Calculations on an O atom (neighbours Zn at 1.87 Å (which has 3 O), Ga at 1.88 Å (4 O), In at 2.01 Å (5 O); 4.05 Å from the defect) at an O vacancy holding one H (charge 0; as H on metal; the missing O was bonded to 2 In, 1 Ga and 1 Zn; nearest metals Ga at 1.8 Å, In at 2.0 Å, In at 2.5 Å, Zn at 2.6 Å and In at 3.2 Å) in amorphous InGaZnO4 with a low mass density of 5.53 g cm⁻³ with LAK on r²SCAN geometries (remark: a learned potential made the glass; this form is never the stable one in HSE06) yield a net s spin on the atom (in its PAW sphere) of 0.005 electrons and a net p spin on the atom (in its PAW sphere) of 0.067 electrons.